{"compound": "Na2LiWO3F3", "space_group": "R3, rhombohedral", "method": "DFT (LDA)", "remark": "doubtful: the cell and its end members may not have kept one structure", "mixing energy relative to Na3WO3F3 and Li3WO3F3 in the R3 structure [meV per atom]": 10.55}